Calculated properties

At the r2SCAN+rVV10 level, one Ir atom on free-standing monolayer 1H-MoS2 with two S vacancies, one in each face and as close as they can be, at 2% biaxial tension (where it lands) shows a Q$_B$(Ir) of -0.51 e, a Hirshfeld magnetic moment of Ir of 0.68 Bohr magnetons, a net magnetic moment (spin) of 1 Bohr magnetons and a d$_{min}$(Ir–Mo) of 2.49 Å.
At the r2SCAN ΔSCF on r2SCAN+rVV10 geometries level, a surface Al atom (bonded to F and 3 N; 1.8 Å below the surface's top heavy atom; one of 6 alike) of AlN(0001) with 3/4 ML of F (1 ML = one per top-layer Al atom) (remark: its lab check passed, but had no case like this; the slab has an unscreened polarization field) shows a final-state term of ΔE$_B$(Al 2p3/2) relative to the substrate peak of 0.34 eV.
According to harmonic transition-state theory on rev-vdW-DF2, the surface reaction NH$_3$* + F* ⟶ NH$_2$* + HF* on the Mo(111) slab (remark: this method missed its lab check on barriers; a lower minimum lies just before the saddle) has a lg(k$_f$/s⁻¹) at 200 °C, site-normalised, unit coverages of 2.7, a lg(k$_f$/s⁻¹) at 300 °C, site-normalised, unit coverages of 4.3 and a lg(k$_f$/s⁻¹) at 400 °C, site-normalised, unit coverages of 5.4.
According to r2SCAN+rVV10, the reaction O-H* + SiMe3(NC4H8) → O-SiMe3* + pyrrolidine (first ligand exchange) on amorphous SiO2 with 4.1 OH per nm² (1.45 nm² cell) (remark: this method missed its lab check on barriers; a barrierless path may exist; one patch of a glass that a learned potential made; the saddle covers only part of the step) has a forward barrier from an intermediate state of 0.48 eV, an apparent barrier referenced to separated reactants of -0.76 eV, a reverse barrier from the adsorbed products of 1.12 eV and an overall energy barrier including desorption (largest rise from any state to a later one) of 0.92 eV.
According to PBEsol, nickel diffusing interstitially in hafnia (HfO$_2$) in Pca2$_1$, orthorhombic (path: the lowest for long-range travel along one line, charge 0) (remark: not checked against measurements) has a lowest principal component of the activation elastic dipole tensor, transition state minus the orientation average of the ground state (positive if the crystal expands) of -1.9 eV, an intermediate principal component of the activation elastic dipole, saddle point minus orientation-averaged ground state (positive if it expands the crystal) of 0.9 eV and a largest principal value of the saddle-point elastic dipole tensor relative to the orientationally averaged ground-state dipole tensor (positive for lattice expansion) of 12.7 eV.
At the ωB97M-V/SMD//B3LYP-D4 level, H$_3$PO$_4$-assisted hydrolysis of the Si–O bond in the SiO$_2$ cluster model Si(OSiH$_3$)(OH)F-OSiH$_3$ in aqueous solution (with 3 extra explicit water molecules and 1 M etchant, via an associative route) (remark: this method missed its lab check) shows a Gibbs free energy of association of the separated reactants into the reactant complex at 25 °C of 18.7 kJ/mol, a free energy of the Si–O bond-forming transition state TS1 relative to the isolated reactants at 25 °C of 64.5 kJ/mol, a ΔG of the first intermediate (adduct) vs. separated reactants at 25 °C of 40.6 kJ/mol, a G$_{rel}$ of the 2nd TS (H transfer, 25 °C, reference: reactants at infinite separation) of 59.9 kJ/mol, a relative free energy at 25 °C of the adduct formed as the second intermediate, with the sum of the isolated reactants set to zero of 53.5 kJ/mol and a G$_{rel}$ of the 3rd intermediate (adduct, T = 25 °C, zero at isolated reactants) of 61.4 kJ/mol.
According to LAK on r2SCAN geometries, an O atom (bonded to 2 Ga and 1 Zn at 1.89 to 1.90 Å) in amorphous Ga-Zn oxide (Ga:Zn = 5:1) (defect-free, quenched sample 2) (remark: such values missed their lab check; a learned potential made the glass) has a C_Q(¹⁷O) of 4.26 MHz.
According to rev-vdW-DF2, CO adsorbed on the Ru(0001) surface precovered with 5.9 × 10^14 O atoms/cm² (1.02 nm² surface supercell) has a nearest-neighbour C_ads–Ru_surf distance of 1.91 Å and an adsorbate C–O bond length of 1.15 Å.